amorphous gallium zinc oxide with an atomic Ga:Zn ratio of 2:1, O atom (bonded to 3 Ga; 2.92 Å from the defect) at an O vacancy holding one H (charge +1; as H on metal; the missing O was bonded to 2 Ga and 1 Zn; nearest metals Ga at 1.8 Å, Zn at 2.1 Å, Ga at 2.7 Å, Ga at 3.6 Å and Ga at 3.6 Å) by r²SCAN (remark: such values missed their lab check; a learned potential made the glass) => nuclear quadrupole coupling constant C_Q of ¹⁷O 5.98 MHz, EFG asymmetry parameter η 0.16
amorphous indium gallium oxide with an atomic In:Ga ratio of 1:1, O atom (neighbours Ga at 1.83 Å (which has 3 O), In at 2.06 Å (6 O), In at 2.10 Å (5 O); 2.4 Å from the defect) at an O vacancy holding one H (charge -1; as H on metal; the missing O was bonded to 1 In and 3 Ga; nearest metals In at 1.5 Å, Ga at 1.7 Å, Ga at 2.1 Å, Ga at 2.7 Å and Ga at 3.0 Å) by HSE06 on r2SCAN geometries (remark: such values missed their lab check; a learned potential made the glass; metals trap two of the electrons, and in HSE06 such forms are almost never as stable as charge +1; includes a lasting rearrangement of the glass; the sign means little, as η is near 1) => nuclear quadrupole coupling constant C_Q of ¹⁷O -4.36 MHz, EFG asymmetry parameter η 0.92